With GGA-PBEsol, we obtain for adsorbed H* on the (111) facet of cubic Al (Fm-3m) (H adsorbed at the close-packed B step (triangular microfacet) of unreconstructed stepped (332) with 13.1 Å wide terraces, coordinated to 2 edge Al, one adsorbate every 8.5 Å along the step) (remark: not checked against measurements) an energy relative to the most stable terrace site of -0.01 eV.
Calculations on adsorbed N* on the (111) facet of cubic Ir (Fm-3m) (N adsorbed at the close-packed B step (triangular microfacet) of unreconstructed stepped (332) with 12.5 Å wide terraces, coordinated to 2 edge Ir, one adsorbate every 8.1 Å along the step) with RPBE on rescaled PBEsol geometries (remark: not checked against measurements) yield an energy relative to the most stable terrace site of -0.44 eV.
With r²SCAN+rVV10 on rescaled PBEsol geometries, we obtain for adsorbed atomic Si on the (111) surface of Cu (Fm-3m) (unreconstructed, with the B step (close-packed, with a triangular microfacet), on the vicinal (332) surface with terraces 11.7 Å wide, one Si per 7.6 Å of step, with Si in the terrace's middle, in an hcp hollow, bonded to 3 Cu of the terrace) (remark: not checked against measurements) an energy relative to the most stable terrace site of 0.03 eV.
With RPBE on rescaled PBEsol geometries, we obtain for adsorbed O* on the (110) facet of cubic NiAl (Pm-3m) (O at the terrace centre of unreconstructed vicinal (5 4 -1) (terraces 10.5 Å, step line [1-11]), one O every 9.9 Å of step, coordination 2 Al + 1 Ni, all of the terrace) (remark: not checked against measurements) an energy relative to the most stable terrace site of 0.03 eV.
With r²SCAN+rVV10 on rescaled PBEsol geometries, we obtain for adsorbed atomic N on the (111) surface of Co (Fm-3m) (unreconstructed, with the B step (close-packed, with a triangular microfacet), on the vicinal (332) surface with terraces 11.3 Å wide, one N per 7.3 Å of step, with N at the step, bonded to 1 Co of the terrace, 1 Co of the step's edge and 2 Co of the step's foot) (remark: not checked against measurements; a single point with large forces left, so relaxing it would change the energy) an energy relative to the most stable terrace site of -0.17 eV.
Calculations on adsorbed H* on the (111) facet of cubic Rh (Fm-3m) (non-reconstructed (332) vicinal, 12.3 Å terraces between close-packed type-B steps with triangular microfacets, H binding to 2 Rh on the step edge and 1 at the step bottom, H–H spacing 8.0 Å along the step) with GGA-PBEsol (remark: not checked against measurements) yield an energy relative to the most stable terrace site of 0.11 eV.
Calculations on adsorbed atomic F on the (110) surface of W (Im-3m) (unreconstructed, with the step along [1-11], on the vicinal (5 4 -1) surface with terraces 11.6 Å wide, one F per 8.2 Å of step, with F in the terrace's middle, bonded to 3 W of the terrace) with r²SCAN+rVV10 on rescaled PBEsol geometries (remark: not checked against measurements) yield an energy relative to the most stable terrace site of 0.02 eV.